Relaxed structures from a DFT study of an N vacancy near the interface of Si3N4 on the polar faces of Al0.25Ga0.75N

They can include metastable forms and reference structures, such as a clean host or a free molecule. Learned potentials proposed many of the starting structures, and made any amorphous part.

A periodic cell (Al20Ga55H21N145Si50, charge +3), relaxed in r2SCAN:
291
Lattice="11.4786 0 0 -0.4415 11.4701 0 -0.3003 -0.2072 23.7841" pbc="T T T"
H 7.201 10.348 0.019
N 10.184 1.203 0.464
N 0.026 6.633 0.54
N 9.161 4.408 0.676
N 6.971 1.992 0.786
N 3.816 2.725 0.833
N 0.73 3.524 0.836
N 6.068 5.035 0.753
N 2.107 8.912 0.831
N 10.544 9.689 0.807
N 4.29 11.095 0.789
N 8.281 7.376 0.908
N 5.22 8.055 0.893
N 1.621 0.434 0.972
N 3.073 5.814 0.966
N 7.443 10.435 0.996
Ga 8.728 2.508 1.238
Ga 10.112 7.869 1.326
Al 9.225 10.973 1.301
Ga 6.522 0.289 1.438
Al 0.367 1.698 1.361
Ga 5.67 3.207 1.401
Ga 10.93 4.88 1.4
Ga 7.819 5.58 1.437
Al 4.761 6.288 1.441
Ga 1.756 7.076 1.381
Al 0.813 10.185 1.409
Ga 3.359 0.909 1.45
Ga 2.549 4.088 1.456
Ga 6.966 8.643 1.532
Ga 3.883 9.34 1.496
N 8.763 2.537 3.239
N 9.2 10.954 3.218
N 0.334 1.773 3.267
N 5.639 3.342 3.35
N 10.94 4.865 3.305
N 10.077 7.861 3.282
N 0.835 10.099 3.315
N 6.503 0.232 3.372
N 3.462 0.978 3.386
N 2.552 4.085 3.394
N 7.797 5.565 3.357
N 4.793 6.348 3.357
N 1.715 7.132 3.363
N 6.919 8.63 3.437
N 3.871 9.341 3.416
Ga 1.656 0.466 3.922
Ga 10.063 1.26 3.924
Ga 6.974 2.038 3.933
Ga 9.174 4.309 3.945
Al 3.019 5.853 3.932
Ga 10.515 9.668 3.918
Ga 3.881 2.782 3.982
Ga 0.777 3.545 3.958
Al 6.062 5.08 3.97
Ga -0.061 6.628 3.981
Ga 8.301 7.361 3.965
Al 5.191 8.099 4.008
Al 2.114 8.881 3.991
Ga 7.426 10.449 3.957
Ga 4.321 11.163 4.027
N 1.661 0.492 5.892
N 10.058 1.263 5.871
N 6.955 1.992 5.899
N 3.865 2.791 5.92
N 0.749 3.585 5.907
N 9.222 4.333 5.894
N 6.072 5.077 5.856
N 2.971 5.876 5.851
N -0.057 6.589 5.93
N 8.298 7.385 5.9
N 5.16 8.155 5.887
N 2.134 8.882 5.897
N 10.5 9.678 5.874
N 7.382 10.48 5.906
N 4.34 11.16 5.973
Al 6.516 0.246 6.518
Ga 3.434 1.001 6.534
Ga 0.341 1.783 6.52
Ga 8.728 2.537 6.503
Ga 5.64 3.296 6.531
Ga 2.54 4.087 6.522
Al 10.95 4.838 6.513
Ga 7.84 5.586 6.492
Ga 4.745 6.352 6.526
Al 1.689 7.122 6.484
Ga 10.074 7.889 6.503
Ga 6.944 8.669 6.498
Al 3.87 9.397 6.508
Ga 0.796 10.174 6.523
Ga 9.165 10.955 6.504
N 6.498 0.258 8.424
N 8.723 2.548 8.447
N 10.959 4.84 8.415
N 7.788 5.585 8.432
N 1.692 7.131 8.381
N 10.056 7.92 8.448
N 6.906 8.658 8.449
N 3.898 9.373 8.405
N 3.403 1.054 8.494
N 0.366 1.768 8.483
N 5.599 3.326 8.493
N 2.581 4.054 8.489
N 4.791 6.358 8.494
N 0.799 10.232 8.532
N 9.151 10.967 8.454
Ga 9.168 4.354 9.024
Ga -0.072 6.643 9.03
Ga 8.265 7.384 9.012
Al 5.188 8.132 9.042
Ga 2.144 8.886 9.045
Al 1.682 0.551 9.053
Ga 10.05 1.279 9.077
Ga 6.95 2.038 9.079
Al 3.87 2.803 9.094
Ga 0.806 3.57 9.116
Al 6.073 5.072 9.057
Ga 2.988 5.857 9.105
Ga 10.454 9.707 9.07
Ga 7.376 10.445 9.065
Ga 4.278 11.184 9.05
N 8.294 7.408 10.93
N 5.155 8.146 10.946
N 1.638 0.565 10.972
N 10.04 1.333 11.026
N 3.87 2.809 11.005
N 9.176 4.361 10.954
N 6.091 5.046 10.963
N -0.037 6.706 10.966
N 7.38 10.446 11.031
N 4.227 11.107 10.997
N 7.015 2.023 11.059
N 0.793 3.554 11.126
N 2.92 5.917 11.072
N 2.132 8.899 11.08
N 10.438 9.772 11.104
Ga 0.787 10.225 11.277
Ga 10.948 4.92 11.527
Ga 6.432 0.216 11.581
Al 0.308 1.776 11.623
Al 8.766 2.62 11.559
Ga 5.644 3.262 11.617
Ga 7.833 5.644 11.595
Ga 4.751 6.323 11.568
Ga 10.046 7.923 11.591
Ga 6.946 8.635 11.567
Al 3.889 9.349 11.624
Ga 3.426 1.01 11.685
Al 1.633 7.166 11.71
Ga 9.072 11.075 11.708
Ga 2.581 4.107 11.772
H 0.264 1.528 13.2
H 3.513 1.048 13.257
N 6.11 0.05 13.429
N 8.982 2.947 13.368
N 10.821 5.245 13.475
N 8.078 5.768 13.524
N 4.97 6.166 13.477
N 9.953 7.844 13.491
N 6.949 8.306 13.464
N 1.349 7.366 13.597
N 3.979 8.8 13.638
N 2.973 4.309 13.672
N 9.049 -0.032 13.767
N 5.599 3.163 13.752
H 6.579 3.431 13.921
H 0.017 4.578 13.878
Si 9.174 4.562 13.947
Si 8.365 7.424 14.021
H 4.253 9.725 14.016
Si -0.245 6.901 14.142
Si 5.456 7.673 14.074
Si 4.584 4.686 14.229
H 0.497 2.642 14.257
H 9.35 10.912 14.272
Si 5.716 1.384 14.486
Si 8.913 1.7 14.53
Si 2.382 8.39 14.53
Si 6.988 11.17 14.474
N 0.602 3.35 15
Si 2.194 3.905 15.135
N 7.346 1.38 15.152
Si 1.111 10.357 15.232
N 1.676 0.616 15.289
N 10.827 10.484 15.503
N 9.249 4.252 15.607
N 10.203 1.751 15.692
N 3.385 2.739 15.7
N 8.466 7.848 15.73
N 4.731 0.483 15.782
N 5.698 7.664 15.777
N 6.616 10.18 15.795
N -0.378 6.805 15.891
Si 0.003 0.688 16.019
Si 10.671 3.384 16.026
N 4.721 4.848 15.961
Si 3.085 1.151 16.109
H 9.082 5.021 16.243
N 2.839 7.952 16.158
N 1.963 5.25 16.269
Si 7.053 8.592 16.313
Si 4.557 3.351 16.839
Si 9.801 7.575 16.772
Si 4.431 7.906 16.832
Si 5.316 10.869 16.799
H 6.482 2.106 16.98
Si 0.498 5.742 17.02
N 1.344 9.991 16.952
Si 3.461 5.41 17.079
Si -0.334 10.151 17.187
N 4.278 9.572 17.413
N -0.381 4.183 17.464
N 5.699 2.356 17.591
Si 2.567 9.115 17.602
N 2.576 1.352 17.738
H 6.829 6.022 17.697
N -0.146 0.285 17.795
N 10.293 8.891 17.823
N 3.497 3.993 18.05
N 9.417 6.41 17.961
N 4.118 6.673 18.016
N 7.084 8.762 18.026
N 6.861 0.121 18.057
H 2.041 0.594 18.137
H 8.737 2.122 18.514
N 0.627 6.73 18.472
Si 7.941 5.967 18.657
Si 2.682 2.704 18.78
Si 7.382 10.356 18.761
N 9.659 2.188 18.939
Si 10.073 3.864 18.897
Si 5.893 1.256 19.036
Si 10.38 0.671 19.229
N 8.372 4.407 19.212
Si 10.583 6.496 19.247
N 2.168 8.79 19.296
N 8.994 10.665 19.36
Si 10.111 9.286 19.517
Si 6.517 8.119 19.595
Si 4.302 6.257 19.729
N 4.985 -0.109 19.832
N 1.34 3.002 19.839
N 3.873 2.249 19.914
N 10.961 4.95 19.928
Si 1.622 7.225 19.851
N 5.445 4.878 20.025
N 7.518 6.85 20.108
N 6.416 2.458 20.235
N 2.587 5.823 20.164
N 9.905 7.754 20.194
N 4.917 7.907 20.175
N 6.657 9.742 20.197
Si 7.128 4.025 20.308
N 2.15 0.294 20.359
Si 1.157 4.624 20.488
N -0.021 9.867 20.474
Si 1.728 10.038 20.49
Si 4.902 3.344 20.611
Si 3.78 0.713 20.656
Si 4.793 9.711 20.7
Si 1.127 1.568 20.91
N 10.989 0.923 20.974
H -0.386 10.697 20.967
N 0.697 7.342 21.432
Si 8.7 7.353 21.35
H 0.175 8.218 21.398
N 3.142 9.867 21.581
Si 7.272 10.084 21.795
N 8.368 0.275 22.008
N 7.339 4.31 22.039
N 0.778 4.809 22.194
N 9.55 6.002 22.212
N 8.214 8.731 22.191
H 7.563 0.818 22.345
N 4.074 0.943 22.329
N 4.485 3.638 22.253
N 5.54 10.146 22.287
Si 9.804 1.247 22.363
N 1.653 2.266 22.405
N 10.1 3.024 22.365
H 5.451 6.133 22.372
Si -0.167 6.219 22.52
Si 8.948 4.388 22.694
Si 5.75 4.748 22.788
Si 4.056 10.833 22.833
Si 3.411 2.405 22.903
Si 0.353 3.33 22.899
H 1.889 8.683 23.594
H 10.187 9.453 23.566
H 7.92 7.337 23.683
H 4.949 7.915 23.656

A periodic cell (Al20Ga55H21N145Si50, net moment 1 μB), relaxed in r2SCAN:
291
Lattice="11.4786 0 0 -0.4415 11.4701 0 -0.3003 -0.2072 23.7841" pbc="T T T"
H 7.22 10.342 0.02
N 10.196 1.197 0.468
N 0.041 6.626 0.54
N 9.175 4.405 0.679
N 6.984 1.985 0.779
N 3.828 2.716 0.835
N 0.747 3.518 0.835
N 6.083 5.027 0.761
N 2.12 8.903 0.835
N 10.556 9.681 0.813
N 4.305 11.085 0.784
N 1.632 0.419 0.944
N 3.096 5.809 0.935
N 8.296 7.372 0.91
N 5.236 8.045 0.902
N 7.457 10.428 0.999
Ga 8.738 2.498 1.234
Ga 10.133 7.858 1.322
Al 9.24 10.97 1.3
Ga 6.531 0.288 1.432
Ga 3.354 0.897 1.439
Al 0.397 1.679 1.352
Ga 5.683 3.193 1.398
Ga 10.95 4.871 1.396
Ga 7.83 5.572 1.436
Al 4.757 6.273 1.443
Ga 1.788 7.053 1.37
Al 0.832 10.191 1.407
Ga 2.574 4.102 1.451
Ga 6.979 8.636 1.533
Ga 3.895 9.334 1.492
N 8.776 2.529 3.246
N 9.212 10.948 3.22
N 0.346 1.768 3.266
N 10.954 4.857 3.306
N 10.09 7.851 3.282
N 0.849 10.086 3.318
N 6.515 0.222 3.374
N 3.48 0.968 3.383
N 5.651 3.334 3.355
N 2.566 4.071 3.399
N 7.812 5.557 3.361
N 4.812 6.341 3.366
N 1.727 7.124 3.365
N 6.934 8.624 3.442
N 3.886 9.332 3.416
Ga 1.672 0.458 3.911
Ga 10.082 1.255 3.928
Ga 6.986 2.029 3.932
Ga 9.191 4.3 3.946
Al 3.031 5.843 3.925
Ga 10.532 9.66 3.917
Ga 3.89 2.77 3.986
Ga 0.795 3.534 3.959
Al 6.074 5.071 3.972
Ga -0.043 6.622 3.983
Ga 8.318 7.354 3.967
Al 5.203 8.09 4.011
Al 2.125 8.868 3.99
Ga 7.44 10.445 3.962
Ga 4.332 11.156 4.031
N 1.678 0.485 5.882
N 10.075 1.252 5.878
N 6.969 1.98 5.904
N 3.879 2.776 5.929
N 0.761 3.575 5.912
N 9.237 4.324 5.898
N 6.087 5.066 5.859
N 2.983 5.868 5.85
N -0.044 6.582 5.933
N 8.314 7.379 5.903
N 5.172 8.149 5.891
N 2.149 8.873 5.891
N 10.514 9.67 5.868
N 7.397 10.474 5.914
N 4.352 11.149 5.98
Al 6.526 0.235 6.531
Ga 0.364 1.769 6.532
Ga 8.744 2.525 6.507
Ga 5.651 3.284 6.536
Ga 2.554 4.079 6.528
Al 10.967 4.831 6.52
Ga 7.854 5.579 6.497
Ga 4.755 6.343 6.528
Al 1.704 7.12 6.495
Ga 10.092 7.888 6.519
Ga 6.956 8.66 6.503
Al 3.875 9.388 6.524
Ga 0.812 10.167 6.53
Ga 9.187 10.941 6.519
Ga 3.442 0.987 6.554
N 6.509 0.245 8.441
N 10.975 4.832 8.417
N 7.802 5.58 8.433
N 1.706 7.134 8.385
N 6.917 8.648 8.449
N 3.898 9.362 8.414
N 3.413 1.032 8.515
N 0.388 1.75 8.493
N 8.735 2.538 8.453
N 5.612 3.315 8.498
N 2.596 4.047 8.492
N 4.803 6.348 8.489
N 10.077 7.924 8.457
N 0.815 10.228 8.494
N 9.176 10.951 8.464
Ga 9.185 4.351 9.027
Ga -0.053 6.643 9.041
Ga 8.288 7.383 9.021
Al 1.689 0.504 9.111
Ga 10.07 1.266 9.082
Ga 6.962 2.03 9.083
Al 3.878 2.789 9.105
Ga 0.822 3.558 9.127
Al 6.084 5.066 9.062
Ga 2.995 5.86 9.118
Al 5.19 8.125 9.051
Ga 2.125 8.904 9.117
Ga 10.519 9.713 9.132
Ga 7.402 10.429 9.066
Ga 4.28 11.154 9.083
N 8.308 7.401 10.932
N 5.172 8.129 10.936
N 1.653 0.556 10.998
N 10.052 1.326 11.027
N 3.885 2.801 11.009
N 9.187 4.354 10.951
N 6.106 5.03 10.957
N -0.027 6.699 10.97
N 7.393 10.439 11.035
N 4.247 11.073 11.042
N 7.026 2.011 11.079
N 0.803 3.553 11.126
N 2.933 5.909 11.073
N 2.124 8.895 11.076
N 10.47 9.773 11.111
Ga 6.45 0.207 11.528
Ga 10.962 4.922 11.535
Al 0.335 1.764 11.623
Al 8.789 2.616 11.556
Ga 5.647 3.262 11.629
Ga 7.841 5.64 11.601
Ga 4.761 6.318 11.593
Ga 10.065 7.938 11.602
Ga 6.948 8.617 11.574
Ga 3.422 1 11.691
Al 1.65 7.18 11.73
Al 3.863 9.27 11.703
Ga 9.108 11.046 11.689
Ga 2.591 4.11 11.79
Ga 0.813 10.242 11.779
H 0.24 1.558 13.201
H 3.646 1.085 13.267
N 8.996 2.951 13.357
N 6.084 0.011 13.469
N 10.828 5.243 13.476
N 8.086 5.761 13.519
N 5.053 6.135 13.474
N 9.945 7.845 13.496
N 6.941 8.321 13.467
H 4.92 10.753 13.528
N 1.344 7.369 13.6
N 3.961 8.703 13.566
N 2.98 4.307 13.666
N 9.05 -0.037 13.772
N 5.608 3.15 13.758
H 6.585 3.424 13.927
H 0.03 4.585 13.882
Si 9.186 4.568 13.944
Si 8.354 7.422 14.014
Si 5.386 7.715 14.047
Si -0.235 6.916 14.139
H 0.504 2.636 14.248
Si 4.58 4.703 14.225
H 9.37 10.905 14.259
Si 8.935 1.703 14.506
Si 2.46 8.406 14.477
Si 7.029 11.157 14.533
Si 5.659 1.428 14.551
N 0.616 3.337 14.997
N 7.339 1.372 15.073
Si 2.218 3.887 15.124
Si 1.108 10.35 15.092
N 1.675 0.625 15.269
N 10.82 10.489 15.463
N 9.252 4.237 15.6
N 10.206 1.745 15.68
N 3.419 2.708 15.691
N 8.461 7.834 15.727
N 4.734 0.465 15.793
N 5.688 7.666 15.762
N 6.625 10.173 15.819
N -0.385 6.788 15.884
Si 0.02 0.68 15.993
Si 10.684 3.378 16.017
N 4.715 4.839 15.959
Si 3.071 1.137 16.119
N 2.846 7.941 16.143
H 9.095 5.008 16.238
N 1.964 5.23 16.255
Si 7.042 8.562 16.311
Si 4.553 3.345 16.848
Si 9.803 7.565 16.762
Si 4.424 7.903 16.82
Si 5.301 10.844 16.818
N 1.356 10.003 16.881
H 6.49 2.114 16.988
Si 0.511 5.734 17.004
Si 3.455 5.403 17.071
Si -0.308 10.14 17.136
N 4.284 9.561 17.43
N -0.377 4.174 17.456
Si 2.557 9.111 17.547
N 5.721 2.38 17.602
N 2.579 1.345 17.748
H 6.829 6.016 17.699
N -0.141 0.272 17.769
N 10.31 8.89 17.794
N 9.413 6.4 17.95
N 4.126 6.66 18.01
N 7.091 8.751 18.024
N 6.873 0.12 18.053
N 3.496 3.99 18.052
H 2.058 0.584 18.159
H 8.735 2.116 18.535
N 0.63 6.721 18.456
Si 7.943 5.961 18.659
Si 2.684 2.708 18.778
Si 7.391 10.346 18.751
N 9.669 2.181 18.931
Si 10.08 3.862 18.889
Si 5.914 1.264 19.035
Si 10.395 0.659 19.205
N 8.369 4.396 19.205
Si 10.587 6.486 19.23
N 2.161 8.794 19.265
N 9.004 10.655 19.347
Si 10.131 9.274 19.492
Si 6.52 8.107 19.593
Si 4.303 6.248 19.718
N 4.994 -0.097 19.827
N 1.328 3 19.826
Si 1.624 7.227 19.828
N 3.857 2.259 19.937
N 10.947 4.945 19.926
N 5.447 4.872 20.038
N 7.516 6.837 20.109
N 2.585 5.822 20.155
N 9.919 7.75 20.174
N 4.921 7.903 20.172
N 6.663 9.737 20.189
N 6.422 2.449 20.256
Si 7.124 4.022 20.308
N 2.157 0.294 20.362
Si 1.142 4.623 20.474
N -0.011 9.869 20.453
Si 1.735 10.035 20.464
Si 4.909 3.339 20.617
Si 3.787 0.715 20.655
Si 4.799 9.711 20.685
Si 1.137 1.571 20.904
H -0.374 10.699 20.943
N 10.998 0.922 20.968
Si 8.714 7.354 21.326
N 0.716 7.344 21.433
H 0.177 8.209 21.383
N 3.154 9.866 21.565
Si 7.282 10.076 21.786
N 8.382 0.265 22.009
N 7.351 4.309 22.044
N 0.78 4.807 22.186
N 9.558 6.008 22.215
N 8.226 8.726 22.183
H 7.578 0.811 22.343
N 4.08 0.937 22.331
N 4.5 3.633 22.263
N 5.55 10.141 22.281
Si 9.818 1.242 22.352
N 1.667 2.274 22.396
N 10.109 3.02 22.371
H 5.466 6.132 22.386
Si -0.155 6.221 22.508
Si 8.961 4.391 22.69
Si 5.76 4.742 22.79
Si 4.063 10.826 22.823
Si 3.419 2.402 22.901
Si 0.37 3.331 22.895
H 1.898 8.677 23.598
H 10.204 9.45 23.572
H 7.939 7.331 23.683
H 4.962 7.899 23.665

A periodic cell (Al20Ga55H21N145Si50, charge -2, net moment 1 μB), relaxed in r2SCAN:
291
Lattice="11.4786 0 0 -0.4415 11.4701 0 -0.3003 -0.2072 23.7841" pbc="T T T"
H 7.287 10.397 0.055
N 0.02 6.617 0.546
N 9.156 4.396 0.676
N 6.939 1.999 0.836
N 3.792 2.721 0.819
N 0.724 3.491 0.83
N 6.056 5.03 0.755
N 4.285 11.088 0.788
N 10.07 1.224 0.909
N 8.268 7.376 0.915
N 5.201 8.048 0.912
N 2.078 8.915 0.86
N 10.504 9.703 0.881
N 1.59 0.435 1.013
N 3.065 5.811 0.958
N 7.431 10.431 1.055
Ga 8.707 2.47 1.311
Ga 10.107 7.864 1.326
Ga 3.321 0.906 1.44
Al 0.31 1.668 1.421
Ga 5.64 3.202 1.407
Ga 2.528 4.094 1.44
Ga 10.926 4.847 1.391
Ga 7.816 5.566 1.425
Al 4.731 6.273 1.444
Ga 1.754 7.057 1.379
Al 0.784 10.205 1.441
Al 9.196 10.999 1.45
Ga 6.507 0.295 1.457
Ga 6.949 8.641 1.541
Ga 3.861 9.345 1.499
N 0.335 1.782 3.349
N 8.712 2.559 3.345
N 10.925 4.856 3.314
N 10.063 7.847 3.3
N 6.484 0.225 3.409
N 3.458 0.977 3.396
N 5.606 3.351 3.373
N 2.533 4.081 3.403
N 7.781 5.569 3.362
N 4.782 6.349 3.375
N 1.697 7.13 3.38
N 3.854 9.338 3.429
N 0.814 10.087 3.355
N 9.167 10.914 3.352
N 6.897 8.624 3.458
Ga 1.647 0.466 3.928
Ga 10.042 1.267 3.936
Al 3.002 5.849 3.924
Ga 6.94 2.043 3.96
Ga 3.853 2.781 3.994
Ga 0.768 3.545 3.985
Ga 9.157 4.317 3.972
Al 6.046 5.082 3.978
Ga -0.073 6.619 3.991
Ga 8.287 7.36 3.975
Al 5.17 8.096 4.021
Al 2.095 8.873 4.006
Ga 10.505 9.648 3.966
Ga 7.396 10.438 4.009
Ga 4.3 11.163 4.045
N 1.652 0.49 5.906
N 10.043 1.263 5.907
N 6.927 1.991 5.934
N 3.845 2.791 5.94
N 0.733 3.594 5.941
N 9.211 4.349 5.928
N 6.06 5.082 5.87
N 2.955 5.882 5.861
N 8.286 7.392 5.92
N 5.141 8.16 5.906
N 2.123 8.881 5.908
N 10.493 9.671 5.914
N -0.069 6.593 5.95
N 7.359 10.477 5.957
N 4.318 11.156 5.999
Al 6.492 0.245 6.548
Ga 0.333 1.778 6.54
Ga 8.713 2.538 6.511
Ga 5.618 3.299 6.547
Ga 2.525 4.094 6.539
Al 10.94 4.847 6.541
Ga 7.825 5.595 6.514
Ga 4.726 6.356 6.54
Al 1.678 7.134 6.511
Ga 10.065 7.895 6.546
Ga 6.924 8.667 6.527
Al 3.844 9.397 6.543
Ga 9.159 10.95 6.535
Ga 3.409 1 6.564
Ga 0.789 10.175 6.556
N 6.482 0.259 8.447
N 10.95 4.852 8.436
N 1.681 7.16 8.406
N 3.867 9.375 8.434
N 3.381 1.055 8.518
N 0.361 1.765 8.502
N 8.707 2.556 8.457
N 5.583 3.336 8.505
N 2.57 4.068 8.502
N 7.773 5.597 8.45
N 4.777 6.366 8.507
N 10.051 7.939 8.484
N 6.888 8.657 8.473
N 0.791 10.241 8.517
N 9.149 10.96 8.482
Ga 9.157 4.362 9.036
Ga 8.263 7.397 9.042
Al 1.66 0.518 9.127
Ga 10.039 1.28 9.086
Ga 6.933 2.043 9.09
Al 3.852 2.807 9.11
Ga 0.797 3.57 9.13
Al 6.058 5.08 9.076
Ga 2.965 5.878 9.129
Ga -0.076 6.66 9.06
Al 5.162 8.143 9.07
Ga 7.372 10.447 9.085
Ga 4.256 11.182 9.079
Ga 2.095 8.932 9.164
Ga 10.496 9.736 9.167
N 1.619 0.574 10.999
N 10.02 1.342 11.025
N 3.863 2.822 11.004
N 9.167 4.369 10.958
N 6.082 5.051 10.972
N -0.039 6.719 10.988
N 8.289 7.414 10.951
N 5.141 8.157 10.965
N 7.363 10.45 11.04
N 4.216 11.112 11.013
N 7.001 2.026 11.056
N 0.782 3.571 11.124
N 2.906 5.931 11.083
N 2.1 8.939 11.133
N 10.452 9.798 11.138
Ga 10.944 4.935 11.539
Ga 6.416 0.217 11.593
Al 0.304 1.783 11.61
Al 8.751 2.625 11.554
Ga 5.63 3.262 11.638
Ga 7.824 5.65 11.618
Ga 4.735 6.333 11.589
Ga 10.052 7.961 11.612
Ga 6.934 8.639 11.591
Ga 3.391 1.019 11.684
Al 1.634 7.212 11.749
Al 3.853 9.352 11.668
Ga 9.073 11.064 11.714
Ga 2.572 4.119 11.791
Ga 0.76 10.313 11.912
H 0.191 1.581 13.181
H 3.575 1.071 13.251
N 6.104 0.033 13.433
N 8.938 2.949 13.354
N 10.823 5.228 13.476
N 8.078 5.753 13.537
N 4.979 6.167 13.477
N 9.958 7.825 13.5
N 6.954 8.292 13.474
N 1.358 7.379 13.627
N 5.607 3.153 13.72
N 2.984 4.29 13.655
N 3.988 8.81 13.665
N 9.033 -0.045 13.753
H 6.588 3.404 13.902
H 0.023 4.564 13.884
Si 9.174 4.55 13.953
Si 8.374 7.409 14.029
H 4.277 9.729 14.044
Si -0.224 6.893 14.145
Si 5.443 7.673 14.087
H 0.528 2.636 14.235
Si 4.583 4.678 14.207
H 9.336 10.898 14.261
Si 0.953 10.481 14.404
Si 5.67 1.352 14.504
Si 8.899 1.693 14.51
Si 6.98 11.16 14.48
Si 2.331 8.487 14.605
N 0.634 3.343 14.976
N 1.669 0.618 15.125
N 7.334 1.368 15.144
Si 2.247 3.849 15.124
N -0.572 10.411 15.351
N 10.233 1.731 15.591
N 9.269 4.217 15.606
N 3.429 2.643 15.664
N 8.482 7.822 15.731
N 4.73 0.408 15.785
N 5.696 7.648 15.784
N 6.639 10.155 15.793
Si 0.03 0.623 15.883
N 4.744 4.792 15.929
N -0.353 6.765 15.878
Si 10.708 3.348 16
Si 3.039 1.043 16.082
H 9.14 4.998 16.239
N 2.012 5.214 16.248
N 2.821 7.998 16.204
Si 7.065 8.563 16.316
Si 4.575 3.281 16.805
Si 9.854 7.579 16.754
Si 4.42 7.897 16.844
Si 5.33 10.828 16.813
H 6.503 2.048 16.942
Si 0.555 5.717 17.001
Si -0.099 10.127 17.046
Si 3.509 5.364 17.062
N 1.531 10.259 17.178
N -0.346 4.17 17.429
N 4.364 9.529 17.478
N -0.169 0.259 17.587
N 5.756 2.344 17.573
Si 2.614 9.182 17.631
N 2.543 1.366 17.698
H 6.866 6.021 17.692
N 10.451 8.895 17.724
N 9.451 6.41 17.939
N 6.9 0.1 18.046
N 3.561 3.962 18.026
N 4.161 6.628 18.003
N 7.135 8.735 18.022
H 2.136 0.548 18.135
H 8.742 2.152 18.264
N 0.678 6.69 18.462
Si 7.981 5.97 18.65
N 9.638 2.183 18.741
Si 2.732 2.695 18.738
Si 7.432 10.336 18.739
Si 10.09 3.854 18.847
Si 10.414 0.677 18.999
Si 5.94 1.254 19.02
N 8.392 4.404 19.198
Si 10.625 6.474 19.225
N 9.056 10.648 19.248
N 2.251 8.733 19.334
Si 10.201 9.282 19.416
Si 6.559 8.102 19.591
Si 4.333 6.236 19.718
N 5.044 -0.122 19.836
N 1.416 3.026 19.796
Si 1.665 7.197 19.849
N 3.925 2.217 19.878
N 10.969 4.915 19.908
N 5.472 4.859 20.032
N 7.554 6.832 20.103
N 9.953 7.764 20.138
N 6.458 2.442 20.244
N 2.625 5.798 20.175
N 4.964 7.887 20.174
N 6.715 9.724 20.191
N 2.216 0.277 20.336
Si 7.145 4.021 20.296
N 0.031 9.869 20.422
Si 1.174 4.607 20.477
Si 1.774 10.018 20.453
Si 3.832 0.694 20.647
N 11.049 0.993 20.644
Si 4.935 3.318 20.598
Si 4.841 9.702 20.694
Si 1.177 1.571 20.798
H -0.328 10.739 20.832
Si 8.758 7.352 21.311
N 0.726 7.307 21.44
H 0.191 8.175 21.383
N 3.192 9.861 21.58
Si 7.332 10.065 21.791
N 8.475 0.228 21.968
N 7.346 4.304 22.039
H 7.694 0.851 22.192
Si 10.011 1.139 22.158
N 4.492 3.62 22.239
N 0.778 4.761 22.191
N 9.57 5.983 22.198
N 8.257 8.701 22.193
N 4.109 0.937 22.326
N 1.662 2.235 22.344
N 10.103 2.967 22.348
N 5.591 10.141 22.291
H 5.453 6.12 22.377
Si -0.152 6.183 22.509
Si 8.961 4.348 22.681
Si 5.751 4.73 22.778
Si 4.093 10.825 22.825
Si 3.402 2.388 22.879
Si 0.344 3.26 22.879
H 1.849 8.699 23.622
H 10.124 9.527 23.642
H 7.923 7.348 23.687
H 4.932 7.907 23.676
